PET-OMat-S (machine-learned potential) run on Ag2ZnSnS4 in Pmc21, #26 finished: bulk modulus B_0 = 49 GPa
r2SCAN run on Y6Cu2Zn3Ag in I4mm, #107 finished: bulk modulus B_0 = 69 GPa
MACE-MPA-0 (machine-learned potential) run on ordered Fe2CoSi0.75Ge0.25 in P-43m, #215 finished: bulk modulus B_0 = 217 GPa
PBEsol run on RaAg2SnS4 in I222, #23 finished: bulk modulus B_0 = 36 GPa